Task: estimate the RPBE//r²SCAN+rVV10 result for the etch step (*NH)3SiF + CH3F(g) → (*NH)2SiF2 + *NH(CH3) (CH3F breaking the Si-N back bond; NH in place of three of the site's O neighbours) on silanol-terminated alpha-cristobalite SiO₂ (101) surface, 4.9 OH nm⁻², all single silanols (1.63 nm² slab cell) (remark: r2SCAN+rVV10 missed its lab check on barriers).
Answer: activation barrier (from the adsorbed state) 2.85 eV, transition-state energy (relative to the separated reactants) 2.85 eV and reverse barrier 2.46 eV

Task: estimate the DFT-r2SCAN result for a complex of a Ge substitutional and N in an interstitial position in Si (silicon) (charge +1, Cs symmetry, local vibrational mode: the highest of 2, mainly a stretch of Si-N).
Answer: harmonic wavenumber 882 cm-1, harmonic wavenumber (64-site cell, one k-point) 881 cm-1, harmonic wavenumber (¹⁵N in place of ¹⁴N at the defect's N) 861 cm-1 and harmonic wavenumber (³⁰Si in place of ²⁸Si at a Si 1.70 Å from the defect's N) 874 cm-1

Q: What does LAK on r²SCAN geometries give for an O atom (bonded to 3 Ga; 2.89 Å from the defect) at an O vacancy holding one H (charge -1; as H on metal; the missing O was bonded to 2 In and 1 Ga; nearest metals Zn at 1.5 Å, In at 1.9 Å, Zn at 2.1 Å, Zn at 2.6 Å and Ga at 3.0 Å) in InGaZnO₄ (amorphous, quench rate = 270 K/ps) (remark: such values missed their lab check; a learned potential made the glass; metals trap two of the electrons, and in HSE06 such forms are almost never as stable as charge +1; includes a lasting rearrangement of the glass; the sign means little, as η is near 1)?
A: The quadrupole coupling C_Q of ¹⁷O is -3.80 MHz.

Q: What does r²SCAN+rVV10 give for a C atom (in C4H10AlO; bonded to H, O and 2 C) of the adsorbed product of the step N-H* + AlMe2(OiPr) → N-AlMe(OiPr)* + CH4 on (0001) face of beta-Si₃N₄ bearing 6.0 NH₂ and 6.0 NH species per square nanometre (at a coverage of 0.67/nm²) (remark: the product may have lower forms)?
A: The bond length C-H is 1.10 Å, the bond length C-O is 1.43 Å, the shortest bond length C-C is 1.52 Å, the longest bond length C-C is 1.53 Å and the height above the adsorbate-free surface's top heavy atom is 2.1 Å.

Q: What does ωB97M-V/SMD//B3LYP-D4 give for the aqueous cleavage of the Si-Si bond of Si(OH)3-SiH3 (a cluster model of silicon) by water (helped by NH3) (3 further explicit waters, etchant at 1 mol/L, associative path) (remark: this method missed its lab check)?
A: The Gibbs energy of the reactant complex relative to the separated reactants (25 °C) is 16.2 kJ/mol, the Gibbs energy of the first transition state relative to the separated reactants (Si-O forms, 25 °C) is 63.0 kJ/mol, the Gibbs energy of the first intermediate relative to the separated reactants (adduct, 25 °C) is 47.5 kJ/mol, the Gibbs energy of the second transition state relative to the separated reactants (Si-Si breaks, 25 °C) is 52.3 kJ/mol, the Gibbs energy of the second intermediate relative to the separated reactants (with the bond broken and a new group on the center, 25 °C) is 18.2 kJ/mol and the Gibbs energy of the third transition state relative to the separated reactants (H transfer, 25 °C) is 24.1 kJ/mol.

Q: What does ωB97M-V//ωB97X-D3(BJ) give for gaseous TiMeF2 (name: difluoro(methyl)titanium) (remark: not checked against measurements; a ground state's spin is unsure)?
A: The adiabatic electron affinity is 0.85 eV and the anion vertical detachment energy is 1.17 eV.

Task: estimate the r²SCAN+rVV10 result for a free-standing (111) slab of cubic (Fm-3m) HfO₂ with 4 cation layers (bare surfaces, constrained to its original symmetry) (remark: not checked against measurements; keeps its phase only while its symmetry is held).
Answer: mean bond length in cation layer 1 (counted from the surface, mean of both faces) 2.182 Å and mean bond length in cation layer 2 (counted from the surface, mean of both faces) 2.179 Å

Q: What does RPBE ΔSCF on r²SCAN+rVV10 geometries give for a C atom (in C2H6In; bonded to 3 H and In, and to Mo of the surface) of the adsorbed product of the step InMe3 → InMe2* + Me* on adsorbate-free Mo (110) facet (at a coverage of 0.89/nm²) (remark: its lab check passed, but had no case like this; the product may have lower forms)?
A: The core-level C 1s binding energy (from the Fermi level, calibrated to one measured line) is 283.32 eV.

Task: estimate the DFT-HSE06 result for Hf₂Pd₂In in P4/mbm, no. 127 (remark: not checked against measurements; the lattice has imaginary phonons at 295 K in one or more functionals).
Answer: product ρλ of resistivity and mean free path (constant mean free path, along a) 34.9 ×10⁻¹⁶ Ω m², product ρλ of resistivity and mean free path (constant mean free path, along c) 8.08 ×10⁻¹⁶ Ω m² and product ρλ of resistivity and mean free path (constant mean free path, averaged over directions) 16.6 ×10⁻¹⁶ Ω m²

Task: estimate the ωB97X-D3(BJ) result for the gas-phase oxidative addition Pt(CH3)2(cod) + Si2H6 → Pt(SiH3)2(CH3)2(cod) (cod: 1,5-cyclooctadiene).
Answer: reaction entropy at 298 K and 1 bar -190.9 J/(mol K) and zero-point contribution to the reaction enthalpy 16.6 kJ/mol

Q: What does DFT-PBEsol give for InP in F-43m (in hydrostatic tension) (remark: not checked against measurements)?
A: The ideal hydrostatic tensile strength (first peak of the true stress) is 10.1 GPa and the engineering mean linear strain at the peak stress is 14 %.

Q: What does DFT-HSE06 give for T2-phase Ta₅GeB₂ (r2SCAN-relaxed structure)?
A: The product ρλ of resistivity and mean free path (constant mean free path, along a) is 18.3 ×10⁻¹⁶ Ω m², the product ρλ of resistivity and mean free path (constant mean free path, along c) is 21.3 ×10⁻¹⁶ Ω m² and the product ρλ of resistivity and mean free path (constant mean free path, from the conductivity's mean over directions) is 19.2 ×10⁻¹⁶ Ω m².

Q: What does ωB97M-V/SMD//B3LYP-D4 give for the second intermediate in the aqueous cleavage of the Si-Si bond of SiF-Si under the dimer of a nine-atom cage cut from Si(100) and capped with H (a cluster model of silicon) by F⁻ (3 further explicit waters, etchant at 1 mol/L, associative path; at this point: with the bond broken and a new group on the center)?
A: The Si-Si Wiberg bond order (bond to the leaving group) is 0.04, the intrinsic atomic orbital charge on the central Si is 1.15 e and the intrinsic atomic orbital charge on the leaving Si is -0.27 e.

Task: estimate the rev-vdW-DF2 result for CH₃NCCH₂(a) → CH₃N(a) + CH₂C(a), Al₃Sc(111), Al/Sc termination (remark: this method missed its lab check).
Answer: activation barrier from the adsorbed reactant 1.01 eV and energy of the transition state relative to the gas-phase reactant -1.55 eV

Q: What does transition-state theory on r²SCAN+rVV10 give for the reaction HfCp(OMe)3 → C8H13HfO3* + H* (by C-H scission; HfCp(OMe)3 = (cyclopentadienyl)trimethoxohafnium) at a full inhibitor layer of butanethiol (bound by BuSH → C4H9S* + ½ H2; 5.7 per nm²) on bare (0001) face of ruthenium (surface cell area 1.57 nm², p = 10 Pa) (remark: not checked against measurements; from a constrained structure, not a true saddle; the inhibitors move aside, over an unknown barrier; with estimated vibrations)?
A: The Arrhenius activation energy of the reaction from the adsorbed state (250 °C) is 3.87 eV, the log10 of the prefactor of the reaction from the adsorbed state in s⁻¹ (250 °C) is 8.4, the log10 of the rate constant of the reaction from the adsorbed state in s⁻¹ (250 °C) is -28.9 and the log10 of the reaction probability per collision (250 °C) is -43.0.

Q: What does DFT-r2SCAN give for O-deficient site (V_O) with added N close to the a-Al₂O₃/a-InGaZnO₄ interface (2.5 Å into the a-InGaZnO₄ from interface 2) (remark: one site in one model; a nearby site is lower; a lower state of another sort isn't counted; a lower structure may be missing; includes a wider rearrangement of the stack; an unsure charge correction; not checked against measurements)?
A: The binding energy (positive if bound) relative to a free N atom (Fermi level at the VBM of amorphous InGaZnO4) is 4.70 eV.

Task: estimate the r²SCAN+rVV10 result for the reaction SiMe3(NHSiMe3) → Si2C5H16N* + CH3* (SiMe3(NHSiMe3) = hexamethyldisilazane) on bare (110) face of tungsten (in-plane cell area 1.13 nm²).
Answer: C-Si distance at the transition state (a bond that the reaction breaks) 1.95 Å and lower bound on the transition state's imaginary frequency 98 cm-1

Q: What does ωB97X-D3(BJ) give for gaseous GeH3(OMe) (name: methoxygermane)?
A: The Hirshfeld charge on the Ge atom is 0.38 e, the least positive Hirshfeld charge on one lone H on the central Ge is -0.06 e, the most positive Hirshfeld charge on one lone H on the central Ge is -0.05 e and the Hirshfeld charge on the methoxo ligand is -0.21 e.

Q: What does r²SCAN+rVV10 give for Pt-substitutional Ni in freestanding ML 1T-PtS₂ (remark: such values missed their lab check)?
A: The transition level above valence band (-1/-2) is 2.80 eV, the transition level below conduction band (-1/-2) is -0.74 eV and the transition level relative to the vacuum level (-1/-2) is -3.88 eV.

Q: What does PBE0-D3(BJ)/SMD//B3LYP-D4 with 12 explicit outer waters give for [Ru(H₂O)₆]³⁺ + N₂H₄ ⇌ [Ru(N₂H₄)(H₂O)₅]³⁺ + H₂O in water (ligand, in any protonation state: hydrazine) (remark: the same calculation in ωB97M-V/SMD missed its lab check; the method's mean absolute error on like measurements is 2.2 log units)?
A: The log10 of the binding constant at 25 °C is 8.4.

Q: What does harmonic transition-state theory on RPBE//rev-vdW-DF2 give for CN(ads) → C(ads) + N(ads) over Al-terminated Al₃Ti (110)?
A: The log10 of the forward rate constant in s⁻¹ (200 °C) is 1.9, the log10 of the forward rate constant in s⁻¹ (300 °C) is 3.8, the log10 of the forward rate constant in s⁻¹ (400 °C) is 5.2 and the log10 of the backward rate constant in s⁻¹ (300 °C, per site at unit coverages) is 2.0.

Q: What does RPBE//rev-vdW-DF2 give for the elementary step SiH₃N(CH₃)₂* → N(CH₃)₂* + SiH₃* over the Si termination of hexagonal MoSi₂(101̄1) (remark: the reactant is unbound in this method, so this means little)?
A: The activation barrier from the adsorbed reactant is 0.54 eV.

Q: What does r²SCAN+rVV10 on rev-vdW-DF2 geometries give for an ordered monolayer of the thiol C8H18S (R-SH → RS* + ½ H2, R = octyl) on Ta(110) (clean surface) (remark: not checked against measurements; a small difference, which magnifies errors)?
A: The reaction energy per added molecule (on going from 3.72 to 4.35 per nm², negative if favourable) is -3.3 eV and the reaction energy per added molecule (on going from 4.35 to 5.21 per nm², negative if favourable) is -2.6 eV.

Task: estimate the DFT-HSE06 result for a substitutional As impurity at the Al site in sapphire (alumina) (charge -1, spin 1/2, about C3 symmetry, nucleus: Al with 6 O at 1.85 to 1.99 Å, 4.63 Å from the atom with the most spin, mean of 3 alike).
Answer: quadrupole coupling eQVzz/h of ²⁷Al 2.55 MHz, field-gradient asymmetry η 0.37, net spin on the atom (in its Voronoi cell) 0.001 electrons and net p spin on the atom (in its PAW sphere) 0.001 electrons

Task: estimate the r²SCAN + Landauer transport result for fcc Ir(111) leads across roughly 10 Å of liquid-quenched TaN (mean of 3 small samples, listed from the bottom up, close-packed rows parallel, the two leads aligned) (remark: this method missed its lab check on sharp joins of pure metals; a learned potential made the glass; the film is partly ordered).
Answer: specific resistance 6.04 fΩ m²

Q: What does B2GP-PLYP-D3(BJ)//ωB97X-D3(BJ) give for the gas-phase dissociation SiMe2(nBu) → SiMe(nBu) + CH3 (remark: not checked against measurements)?
A: The bond dissociation energy at 0 K is 2.72 eV.

Q: What does optB88-vdW//rev-vdW-DF2 give for the reaction Rh(acac)3* + H* → Rh(acac)2* + Hacac* on Si-terminated MnP-type RhSi(011) (axes b < a < c) (Hacac: acetylacetone (enol), acac: acetylacetonate) (remark: the same calculation in rev-vdW-DF2 missed its lab check; the path may rise further; only an estimate, as no saddle converged)?
A: The activation barrier from the separately adsorbed reactants is 0.91 eV.

Task: estimate the DFT-PBEsol result for a substitutional Pb impurity at the Si site in zinc blende silicon carbide (zero net charge) (remark: from a small supercell, whose images affect the defect strongly).
Answer: on-site force constant of Pb (in any direction) 22.3 eV/Å²

Q: What does LAK on r²SCAN geometries give for an O atom (bonded to 4 In; 3.24 Å from the defect) at interstitial H (charge +1; as a hydroxyl; nearest metals Ga at 2.3 Å, Ga at 2.5 Å, In at 2.7 Å, In at 3.1 Å and In at 3.3 Å) in amorphous In-Ga oxide (In:Ga = 2:1) (remark: such values missed their lab check; a learned potential made the glass; includes a lasting rearrangement of the glass)?
A: The quadrupole coupling C_Q of ¹⁷O is 1.16 MHz.

Task: estimate the DFT-HSE06 result for P in an interstitial position in tetragonal magnesium fluoride (remark: a lower state may be missing; this method missed its lab check on levels).
Answer: emission width at 300 K (electron capture at charge +2) 0.96 eV

Q: What does r²SCAN+rVV10 give for MoCl5 adsorbed on a full inhibitor layer of butyltrihydroxysilane (bound by Si(nBu)(OH)3 → SiC4H11O3* + ½ H2; 5.6 per nm²), less one molecule per cell, on bare TiN(100) (1.78 nm² cell) (remark: the adsorbed precursor is ionized, so this holds only at about one per cell)?
A: The shortest distance from the molecule's Cl to an inhibitor's H is 2.67 Å, the height of the precursor's Mo above the undisturbed layer's top heavy atom is 1.4 Å and the net Bader charge of the adsorbed molecule is -0.66 e.

Task: estimate the DFT-HSE06 result for nitrogen incorporated in place of oxygen in an amorphous oxide of In, Ga and Zn in the atomic ratio 3:1:1 (O site, original bond lengths 1.87 Å (Ga) and 2.18, 2.25, 2.30 Å (In)) (remark: a learned potential made the glass; not checked against measurements, and a related check on crystals missed; one site in one model).
Answer: transition level above valence band (+1/-1) 1.26 eV